Computed values

compound; case; theory; remark; principal value of A(²⁵Mg) with the lowest magnitude [MHz]; ²⁵Mg HFC principal component Aii (middle in magnitude) [MHz]; ²⁵Mg HFC principal component Aii (largest in magnitude) [MHz]
MgO; H–N complex (H_i–N_O), charge -1, spin 1/2, about Cs symmetry, nucleus: Mg with 1 H at 1.85 Å, 1 N at 2.03 Å and 5 O at 2.09 to 2.26 Å, 1.85 Å from the atom with the most spin; HSE06; "this charge is never the stable one; the isotropic part lacks core polarization"; 0.88; 0.90; -1.60
AlN; Mg–Mg complex (Mg_Al–Mg_Al), charge 0, spin 1, about Cs symmetry, nucleus: Mg with 4 N at 1.99 to 2.19 Å, part of the defect, 2.19 Å from the atom with the most spin; HSE06; the isotropic part lacks core polarization; 1.88; 4.73; 4.77
m-HfO2; S–Mg complex (S_O–Mg_Hf), charge +1, spin 1/2, on the O site with 3 Hf at a mean 2.08 Å, about C1 symmetry, nucleus: Mg with 6 O at 2.00 to 2.47 Å and 1 S at 2.43 Å, part of the defect, 2.43 Å from the atom with the most spin; HSE06; "this charge is never the stable one; the isotropic part lacks core polarization"; 0.81; 1.30; 1.36